the Ce$_4$N$_2$Se$_3$(010) surface (C2/c) (9.9 Å film) was studied in PBEsol, where its mean distance to the nearest neighbour equals 2.427 Å, its distance between the film's outermost nuclei equals 8.256 Å and its shortest distance between two atoms equals 2.100 Å.
Within r2SCAN+rVV10, an ultrathin sheet of Ge$_2$AlTaO$_6$ (R3) (2 layers) is found to have a mean distance to the nearest neighbour of 1.925 Å, a height between the outermost atoms of 10.69 Å and a mean spacing of the layers of 6.559 Å.